compound; symmetry; functional; remark; TO phonon at Γ [cm⁻¹]; measured
zero-dimensional perovskite Cs4PbBr6; R-3c; B3LYP; the highest polar mode's; 93.8; -
cubic GaN; -; r2SCAN+D3; -; 553; zone-centre TO phonon 555 cm⁻¹ (zincblende, 298 K, Raman)
CsCl-type TlBr; No. 221; SCAN; -; 32.8; zone-centre TO phonon 43 cm⁻¹ (table mostly at 300 K)